Computed values

Calculations on Ag2CaSiS4 (space group Pmn21) (-1.5% (001) biaxial strain) with PBEsol yield a strong-absorption onset (α = 10 μm⁻¹) of 3.039 eV, a 589 nm reflectivity of 23.01 %, a real part of the complex refractive index at 589 nm of 2.844, an imaginary part of the refractive index at 589 nm of 0.011, a real part of the complex refractive index at 193 nm of 1.990 and an imaginary part of the refractive index at 193 nm of 1.498.
With r2SCAN+rVV10, we obtain for ordered Cd0.25Mg0.75Se0.5Te0.5 (space group R3m) a harmonic average of the effective mass of holes over crystal directions of 0.493 m_0.
With MACE-MPA-0 (machine-learned potential), we obtain for LiBa4Bi3O12 (space group Im-3m) (-2% uniaxial strain along [111]) a volume per atom of 15.9 Å^3/atom.
With rev-vdW-DF2, we obtain for IrSeSO8 (space group Cm) a volume per atom of 13.8 Å^3/atom.